Computed values

monoclinic Y$_2$AlGaO$_6$ [P2$_1$/c, #14]
functional: MACE-MPA-0+D3(BJ) (machine-learned potential)
heat of formation: -3.3 eV/atom

tetragonal BeZnSnSiAs$_4$ [I$\bar{4}$, #82]
functional: r²SCAN+D3(BJ)
remark: doubtful: it includes the strain energy of another functional's geometry
heat of formation: -0.2 eV/atom